Calculated properties

1. Si(100) 2×1 with both atoms of every dimer bearing one Cl, etch step Cl(g) → Cl (on its neighbour Si), with the surface's Ge-Si (the named bond) parted (the first reaction of Cl• near the Ge-Si dimer bond of (*Si)2(*SiCl)GeCl; Ge in place of the reacting Si atom), 1.18 nm² cell: r2SCAN+rVV10 (remark: its electronic state is in doubt; the etchant has already bound at the start; the saddle may be that of another motion; without the halogen atom's spin-orbit coupling) ZPVE correction to the saddle-point energy relative to isolated reactants 0.01 eV